Calculated properties

| compound | system | theory | remark | result |
|---|---|---|---|---|
| bare (-111)-oriented monoclinic HfO2 surface | ordered monolayer of the carboxylic acid C12H25NO2 (R-COOH → RCOO* + H*, R = 11-aminoundecyl, H* on a surface anion), 4.58 molecules per square nanometre, with 2 in the computational cell | r²SCAN+rVV10 on rev-vdW-DF2 geometries | this kind of calculation missed its lab check; such changes were mostly too negative | coating-induced vacuum level shift without band bending -2.22 eV |
| bare RuAl(110) | ordered monolayer of the alkyne C12H5F17 (R-C≡CH → RCC* + ½ H2, R = 1H,1H,2H,2H-perfluorodecyl), 2.66 molecules per nm², 1 per cell | r²SCAN+rVV10 on rev-vdW-DF2 geometries | this kind of calculation missed its lab check; r2SCAN+rVV10's magnetism here may be an artefact; such changes were mostly too negative | work function change upon coating 0.60 eV |
| bare Au(111) surface | ordered monolayer of the sulfonic acid C8H18O3S (R-SO3H → RSO3* + ½ H2, R = octyl), 4.58 molecules per square nanometre, with 1 in the computational cell | BEEF-vdW on rev-vdW-DF2 geometries | this kind of calculation missed its lab check; such changes were mostly too negative; without the herringbone reconstruction | work function change upon coating -1.24 eV |
| clean RuO2(110) surface | ordered monolayer of the thiol C12H26S (R-SH → RS* + H*, R = dodecyl, H* on a surface anion), 3.4 molecules per square nanometre, with 2 in the computational cell | r²SCAN+rVV10 on rev-vdW-DF2 geometries | this kind of calculation missed its lab check; r2SCAN+rVV10's magnetism here may be an artefact; such changes were mostly too negative; without spin, though the layer may be magnetic | work function change upon coating -0.80 eV |
| bare Al(111) surface | ordered monolayer of the carboxylic acid C13H10O2 (R-COOH → RCOO* + ½ H2, R = biphenyl-4-yl), 3.63 molecules per square nanometre, with 1 in the computational cell | r²SCAN+rVV10 on rev-vdW-DF2 geometries | this kind of calculation missed its lab check; such changes were mostly too negative; a thicker slab binds a little more weakly | work function change upon coating -1.43 eV |
| bare Ir(111) surface | ordered monolayer of the alkyne C10H18 (R-C≡CH → RCC* + ½ H2, R = octyl), 5.24 molecules per square nanometre, with 1 in the computational cell | rev-vdW-DF2 | this kind of calculation missed its lab check; such changes were mostly too negative | work function change upon coating -2.62 eV |
| clean AlN(10-10) surface | ordered monolayer of the phosphonic acid C11H25O3P (R-PO(OH)2 → RPO3H* + H*, R = undecyl, H* on a surface anion), 4.32 molecules per square nanometre, with 2 in the computational cell | rev-vdW-DF2 | this kind of calculation missed its lab check; such changes were mostly too negative; protons moved, so the layer isn't quite the equation's product; the molecules pull a cation off the surface, and may etch it | coating-induced vacuum level shift without band bending -0.71 eV |
| clean rutile TiO2 (110) surface | ordered monolayer of the thiol C11H22S (R-SH → RS* + H*, R = undec-10-enyl, H* on a surface anion), 5.23 molecules per square nanometre, with 2 in the computational cell | optB88-vdW on rev-vdW-DF2 geometries | this kind of calculation missed its lab check; sensitive to the slab's thickness; such changes were mostly too negative; not every molecule is bonded to the surface; protons moved, so the layer isn't quite the equation's product | coating-induced vacuum level shift without band bending -0.60 eV |
| bare Ni(111) surface | ordered monolayer of the phosphonic acid C11H26NO3P (R-PO(OH)2 → RPO3H* + ½ H2, R = 11-aminoundecyl), 3.85 molecules per square nanometre, with 1 in the computational cell | r²SCAN+rVV10 on rev-vdW-DF2 geometries | this kind of calculation missed its lab check; such changes were mostly too negative | work function change upon coating -1.70 eV |
| bare W(110) surface | ordered monolayer of the sulfonic acid C18H38O3S (R-SO3H → RSO3* + ½ H2, R = octadecyl), 4.04 molecules per square nanometre, with 2 in the computational cell | BEEF-vdW on rev-vdW-DF2 geometries | this kind of calculation missed its lab check; such changes were mostly too negative; its size may be too small, as electrons may leak into the layer | work function change upon coating -3.19 eV |